O-decorated V_S near the interface between amorphous HfO2 and monolayer MoS2, 1L-MoS2 side of interface 1, defect-interface separation 1.5 Å / r2SCAN+rVV10 (remark: one site in one model; not checked against measurements) / binding energy (positive if bound) relative to a free O atom (charge 0 before and after) 7.14 eV / binding energy (positive if bound) relative to a free O atom (Fermi level at the VBM of monolayer MoS2) 7.14 eV / binding energy (positive if bound) relative to a free O atom (Fermi level at mid-gap of monolayer MoS2) 7.14 eV
SiO2 on a Si(001) substrate (model #3), Si dangling bond (backed by three Si, a centre of the Pb family) with added O near the interface, at a depth of 0.9 Å in the Si from interface 1 / HSE06 (remark: one site in one model; the site was built around H, so may be tight; a lower structure may be missing; the passivant also bonds to other atoms; includes a wider rearrangement of the stack; not checked against measurements) / binding energy (positive if bound) relative to a free O atom (charge +1 before and after) 7.71 eV / binding energy (positive if bound) relative to a free O atom (Fermi level at the VBM of Si) 7.70 eV
O added to a Si dangling bond backed by two C and one N, near the interface between nitrided SiO2 and the (11-20) face of 4H-SiC, interface 2, depth 0.7 Å on the 4H-SiC side / HSE06 (remark: one site in one model; the site was built around H, so may be tight; a lower structure may be missing; not checked against measurements) / binding energy (positive if bound) relative to a free O atom (charge 0 before and after) 4.68 eV / binding energy (positive if bound) relative to a free O atom (charge -1 before and after) 6.69 eV / binding energy (positive if bound) relative to a free O atom (Fermi level at the VBM of 4H-SiC) 3.27 eV / binding energy (positive if bound) relative to a free O atom (Fermi level at mid-gap of 4H-SiC) 5.49 eV / binding energy (positive if bound) relative to a free O atom (Fermi level at the CBM of 4H-SiC) 6.69 eV
O-decorated V_N near the interface between Si3N4 and the polar Al0.25Ga0.75N surfaces, 1.4 Å from interface 1 on the Al0.25Ga0.75N side, metal-face Al0.25Ga0.75N(0001) in contact with Si3N4 / HSE06 (remark: one site in one model; not checked against measurements) / binding energy (positive if bound) relative to a free O atom (charge +1 before and after) 7.77 eV / binding energy (positive if bound) relative to a free O atom (charge -1 before and after) 6.45 eV / binding energy (positive if bound) relative to a free O atom (Fermi level at the VBM of Al0.25Ga0.75N) 6.47 eV / binding energy (positive if bound) relative to a free O atom (Fermi level at mid-gap of Al0.25Ga0.75N) 7.77 eV / binding energy (positive if bound) relative to a free O atom (Fermi level at the CBM of Al0.25Ga0.75N) 7.07 eV
Ga DB (N_3 back-bonds) with added O, Si3N4 on polar GaN, near-interface, depth 0.6 Å in the GaN, Ga-polar (0001) face against Si3N4, interface 1 / HSE06 (remark: one site in one model; the site was built around H, so may be tight; a lower structure may be missing; the passivant also bonds to other atoms; the defect moves or rebonds away from this site; not checked against measurements) / binding energy (positive if bound) relative to a free O atom (charge +1 before and after) 4.35 eV / binding energy (positive if bound) relative to a free O atom (charge 0 before and after) 5.40 eV / binding energy (positive if bound) relative to a free O atom (charge -1 before and after) 8.03 eV / binding energy (positive if bound) relative to a free O atom (Fermi level at the VBM of GaN) 4.35 eV / binding energy (positive if bound) relative to a free O atom (Fermi level at mid-gap of GaN) 5.58 eV / binding energy (positive if bound) relative to a free O atom (Fermi level at the CBM of GaN) 8.03 eV